First-principles data

r2SCAN+SOC run on CrRh (space group P4/mmm, tetragonal) finished: mean density of states in a window of roughly ±0.2 eV centred on EF = 0.791 states/eV per atom
optPBE-vdW run on Ir₂AuZn₃ (space group P4/mmm, tetragonal) (remark: doubtful: it includes the strain energy of another functional's geometry) finished: enthalpy of formation = -0.15 eV/atom